First-principles data

Within rev-vdW-DF2, the band of the symmetric C-H stretch of CH3 bonded to C (2 modes per cell) at the reacting site after the step O-HfCl3* + iPrOH → O-HfCl2(OiPr)* + HCl (earlier: HfCl4 binds at O-H and loses Cl as HCl) on α-cristobalite SiO2(101) with 4.9 single silanols per nm² (1.6 nm² cell) (remark: the product may have lower forms) is found to have an average length of the stretching bonds of 1.102 Å.